First-principles data

- amorphous 3:1:2 indium-gallium-zinc oxide, Zn atom (bonded to 4 O; 2.51 Å from the defect) at an O vacancy (charge +2; the missing O was bonded to 1 In and 3 Zn; nearest metals Zn at 2.2 Å, In at 2.3 Å, Zn at 2.5 Å, Zn at 2.5 Å and Zn at 3.4 Å): LAK on r²SCAN geometries (remark: such values missed their lab check; a learned potential made the glass) quadrupole coupling C_Q of ⁶⁷Zn 36.0 MHz